{"formula": "Al", "sg": "Fm-3m", "case": "W on Al's site at the intrinsic stacking fault on (111)", "xc": "r2SCAN (VASP)", "remark": "a relaxation didn't converge", "Bader charge of W (on the site nearest the fault plane) [e]": -3.5, "shortest W-Al distance (on the site nearest the fault plane) [Å]": 2.780, "displacement of W off its site (on the site nearest the fault plane) [Å]": 0.03, "Bader charge of W (far from the fault) [e]": -3.7, "shortest W-Al distance (far from the fault) [Å]": 2.773, "displacement of W off its site (far from the fault) [Å]": 0.00}
{"formula": "e + GeH3F → H + GeH2F+ + 2e (dissociative ionization, gas phase)", "xc": "B2GP-PLYP-D3(BJ)//ωB97X-D3(BJ)", "remark": "not checked against measurements", "thermochemical threshold energy at 0 K [eV]": 11.73}
{"formula": "O vacancy near the interface of monoclinic-phase HfO2(001) on an amorphous SiO2 layer", "case": "0.6 Å into the amorphous SiO2 from interface 1, total charge 0, reaction: the O vacancy + H2 → 2 H on its cations", "xc": "HISS", "remark": "one path at one site in one model; not checked against measurements", "reaction energy (final less initial state) [eV]": -1.71}
{"formula": "a-InGaZnO (In:Ga:Zn = 1:2:1)", "case": "O atom (bonded to 2 Ga and 1 Zn; 3.06 Å from the defect) at interstitial H (charge +1; as a hydroxyl; nearest metals Ga at 2.5 Å, In at 2.7 Å, Zn at 2.7 Å, In at 2.9 Å and Ga at 2.9 Å)", "xc": "LAK on r2SCAN geometries", "remark": "such values missed their lab check; a learned potential made the glass", "quadrupole coupling C_Q of ¹⁷O [MHz]": 4.93}
{"formula": "ordered Hf0.5Zr0.5O2", "sg": "Pc, No. 7", "case": "interstitial N, ordered alloy, at the energy minimum of the migration path", "xc": "r²SCAN", "remark": "a rival form or path lies close; not checked against measurements", "lowest principal value of the elastic dipole (positive if it expands the crystal) (charge +3, Fermi level at the valence band top) [eV]": 6.5, "middle principal value of the elastic dipole (positive if it expands the crystal) (charge +3, Fermi level at the valence band top) [eV]": 15.6, "highest principal value of the elastic dipole (positive if it expands the crystal) (charge +3, Fermi level at the valence band top) [eV]": 17.6}
{"formula": "Cu(P(CH3)3)Cp adsorbed on Al-terminated θ-CuAl2(001)", "xc": "rev-vdW-DF2", "zero-point energy change on adsorption [eV]": -0.01, "net Bader charge on the adsorbate [e]": -1.20, "work function change on adsorption (one adsorbate per 1.83 nm²) [eV]": -0.69, "highest harmonic wavenumber of the adsorbate [cm-1]": 3126}
{"formula": "amorphous gallium-zinc oxide (1:1 Ga:Zn)", "case": "Zn atom (neighbours O at 1.88, 1.97 and 2.03 Å; nearest metal Ga at 2.74 Å; 1.54 Å from the defect) at an O vacancy (charge +1; the missing O was bonded to 2 Ga and 1 Zn; nearest metals Zn at 1.5 Å, Ga at 1.8 Å, Ga at 3.0 Å, Ga at 3.1 Å and Ga at 3.3 Å)", "xc": "HSE06 on r2SCAN geometries", "remark": "not checked against measurements; a learned potential made the glass; the isotropic part lacks core polarization; this form is never the stable one in HSE06", "isotropic ⁶⁷Zn hyperfine coupling [MHz]": 170, "principal ⁶⁷Zn hyperfine value (smallest in size) [MHz]": 161, "principal ⁶⁷Zn hyperfine value (middle in size) [MHz]": 163, "principal ⁶⁷Zn hyperfine value (largest in size) [MHz]": 187}
{"formula": "Cr⁺ + I dissociation channel of isolated CrI⁺", "xc": "ωB97M-V//ωB97X-D3(BJ)", "remark": "not checked against measurements; includes a large, rough spin-orbit shift", "dissociation energy at 0 K [eV]": 1.45}
{"formula": "MoSi2(112) surface reaction Si2H6* → SiH3SiH2* + H* (tetragonal structure, Si-terminated slab, 16.9 at./nm² of preadsorbed Si)", "case": "1.24 nm² surface supercell", "xc": "optB88-vdW//rev-vdW-DF2", "remark": "the same calculation in rev-vdW-DF2 missed its lab check on clean surfaces' barriers; the layer has a lower arrangement that the search missed; the surface itself rearranges; counts from the reactant's rearranged layer; it binds differently on the clean surface", "energy of the transition state less that on the clean surface, both relative to the gas [eV]": -0.21}
{"formula": "isolated neutral He–Se atom pair", "case": "state: lowest found, energy reference: free atoms", "xc": "scalar-relativistic MP2", "remark": "not checked against measurements", "interaction energy (0.3 Å apart) [eV]": 568.3, "interaction energy (0.35 Å apart) [eV]": 397.1, "interaction energy (0.4 Å apart) [eV]": 289.6, "interaction energy (0.45 Å apart) [eV]": 217.0, "interaction energy (0.5 Å apart) [eV]": 164.8, "interaction energy (0.6 Å apart) [eV]": 95.77}
{"formula": "wurtzite zinc oxide", "case": "Bi substituting for Zn, charge state +1, free-carrier scattering neglected, directionally averaged", "xc": "r2SCAN + T-matrix and Boltzmann transport", "remark": "this method missed its lab check on dopants that give free carriers; the defect's scattering is probably a little low", "lattice thermal conductivity at 300 K (1e17 defects/cm³) [W/(m K)]": 47.9, "lattice thermal conductivity at 300 K (1e18 defects/cm³) [W/(m K)]": 46.5, "lattice thermal conductivity at 300 K (1e19 defects/cm³) [W/(m K)]": 39.7, "lattice thermal conductivity at 300 K (1e20 defects/cm³) [W/(m K)]": 23.5, "lattice thermal conductivity at 300 K (1e21 defects/cm³) [W/(m K)]": 7.58}
{"formula": "reaction Ru(tmm)(CO)3* + O* → Ru(CH2C(CH)CH2)(CO)3* + OH* on Ru(10-11)", "case": "tmm: trimethylenemethane", "xc": "harmonic transition-state theory on rev-vdW-DF2", "remark": "this method missed its lab check on barriers", "log10 of the forward rate constant in s⁻¹ (200 °C, per site at unit coverages)": 0.2, "log10 of the forward rate constant in s⁻¹ (300 °C, per site at unit coverages)": 2.5, "log10 of the forward rate constant in s⁻¹ (400 °C, per site at unit coverages)": 4.1, "log10 of the backward rate constant in s⁻¹ (300 °C, per site at unit coverages)": 0.3}
{"formula": "clean α-Al2O3(0001) surface", "case": "Cl atom (in Cl3Hf; bonded to Hf) of the adsorbed product of the step HfCl4 → HfCl3* + Cl*, coverage = 0.73/nm2", "xc": "r2SCAN ΔSCF on r2SCAN+rVV10 geometries", "remark": "not checked against measurements; the product may have lower forms", "core-level Cl 2p3/2 binding-energy shift (relative to Cl bonded to Hf in gaseous HfCl4) [eV]": -2.70, "initial-state part of the Cl 2p3/2 shift (relative to Cl bonded to Hf in gaseous HfCl4) [eV]": -1.74, "final-state (screening) part of the Cl 2p3/2 shift (relative to Cl bonded to Hf in gaseous HfCl4) [eV]": -0.96}
{"formula": "initially clean NiSi(010) (Pnma setting, b the shortest axis) after adsorption of 14.2 Cl/nm²", "case": "reaction HCl(g) → Cl(surface) + 1/2 H2(g), surface unit cell of 1.13 nm²", "xc": "RPBE//r2SCAN+rVV10", "remark": "not checked against measurements; a rebuilt layer, which a real surface needn't reach; the starting surface has a lower form", "mean reaction energy (from zero up to this coverage) [eV]": -0.42}
{"formula": "Ti(OtBu)4 adsorbed on α-cristobalite SiO2(101) with 4.9 single silanols per nm²", "case": "associative (non-dissociative) adsorption at 0.61 nm⁻²", "xc": "HSE06-D3//r2SCAN+rVV10", "remark": "the same calculation in r2SCAN+rVV10 missed its lab check", "adsorption energy (negative if bound) [eV]": -1.39}
{"formula": "AlClI* → AlI* + Cl* on the Al-terminated Al3Ta(110) surface", "xc": "harmonic transition-state theory on RPBE//rev-vdW-DF2", "log10 of the forward rate constant in s⁻¹ (200 °C)": 7.0, "log10 of the forward rate constant in s⁻¹ (300 °C)": 7.9, "log10 of the forward rate constant in s⁻¹ (400 °C)": 8.6}